Simulation summary

[r2SCAN+SOC] Ag2CuInS4 in I-4, neutral Li interstitial, 32-atom cell, from the pure elements: defect formation enthalpy ΔHf = -2.18 eV
[HSE03] LaNi4Zn2 in I4/mmm, (101) surface, 11.7 Å film: electronic DOS in a window of about ±0.2 eV centered on the Fermi energy = 0.383 states/eV per atom
[DFT (PBEsol)] tetragonal scandium rhodium platinum boride Sc₂Rh₄Pt₂B in I4/mmm, tetragonal: K0 = 224 GPa
[r2SCAN+rVV10] monoclinic lithium silver ruthenium oxide LiAg₃Ru₂O₆ in C2/m, monoclinic, (010) surface plane, 4.4 Å film (remark: doubtful: it includes the strain energy of another functional's geometry): surface energy = 1.72 J/m2
[DFT (PBEsol)] monoclinic MgCr₅Te₃Se₅ in Cm, monoclinic: ΔEf = -0.39 eV atom⁻¹
[HSE06 hybrid DFT] InAl3N4 in Amm2, neutral N vacancy (next to 3 Al and 1 In), 32-atom cell: theoretical largest spacing between adjacent energy levels near the Fermi level = 2.132 eV, theoretical HOMO-LUMO gap = 0.361 eV, net spin magnetic moment per cell = 1 μ_B, largest local spin magnetic moment μ_spin = 0.094 μ_B
[DFT (PBEsol)] cubic U-Al compound UAl₃ in Pm3̄m, cubic, (111) surface plane, 9.7 Å film (remark: not the ground state; doubtful): surface energy = 1.68 J/m2
[r2SCAN+SOC] La2RuPd in Fm-3m, (110) surface, 10.1 Å film: work function = 2.85 eV
[SevenNet-l3i5 (machine-learned potential)] tetragonal yttrium zinc nickel germanide YZnNiGe₂ in I4̄m2, tetragonal, (100) surface plane, 6.0 Å film: surface energy = 0.94 J/m2
[r2SCAN meta-GGA] monoclinic calcium zinc oxide Ca₅ZnO₆ in C2/m, monoclinic, Bi-for-Ca substitution (BiCa) (site 3 of 3), 1 in 20: ΔE_sub = 7.01 eV
[r2SCAN meta-GGA] monoclinic Ga₂NAs in Pm, monoclinic, P-for-N substitution (PN) (site 3 of 3), 1 in 6: ΔE_sub = -0.84 eV
[optB86b-vdW] Cd4Sn3GeAs8 in C2 (remark: doubtful: it includes the strain energy of another functional's geometry): mixing energy relative to CdSnAs₂ and CdGeAs₂ in the I4̄2d structure = 3.726 meV/atom